DFT results

r2SCAN gives a (100)-oriented Y<sub>3</sub>In<sub>5</sub>O<sub>12</sub> surface (Ia-3d, No. 230) (remark: may be polar) a specific surface energy of 1.36 J/m^2.
r2SCAN predicts that a (211)-oriented AgTe<sub>3</sub> surface (Im-3m, No. 229) has a specific surface energy of 0.24 J/m^2.
r2SCAN gives a (100)-oriented Gd<sub>4</sub>SiS<sub>3</sub> surface (I4/mmm, No. 139) a specific surface energy of 0.74 J/m^2.
r2SCAN predicts that the (201) surface of SrCd3O4 (Cmmm) has a specific surface energy of 0.59 J/m^2.
r2SCAN+rVV10 predicts that a (013)-oriented Cs<sub>2</sub>TeO<sub>4</sub> surface (Pnma, No. 62) has a specific surface energy of 0.32 J/m^2.
r2SCAN gives the (011) surface of La2ZrS5 (Pnma) a specific surface energy of 0.60 J/m^2.
r2SCAN gives the (102) surface of MgHgTe2 (I-42d) a specific surface energy of 0.26 J/m^2.
r2SCAN+U predicts that a (11-21)-oriented Zn<sub>3</sub>MnS<sub>4</sub> surface (P3m1, No. 156) (remark: may be polar) has a specific surface energy of 0.72 J/m^2.
r2SCAN gives AgAsHgO₄ (010) (Fdd2, No. 43) a specific surface energy of 0.63 J/m^2.
r2SCAN+rVV10 predicts that the (130) surface of Zn3In2Te6 (C2) has a specific surface energy of 0.48 J/m^2.
r2SCAN+rVV10 gives a (110)-oriented Cu<sub>2</sub>BeGeTe<sub>4</sub> surface (I-4, No. 82) (remark: may be polar) a specific surface energy of 0.60 J/m^2.
r2SCAN gives a (10-1)-oriented Ca<sub>5</sub>P<sub>8</sub> surface (C2/m, No. 12) a specific surface energy of 0.66 J/m^2.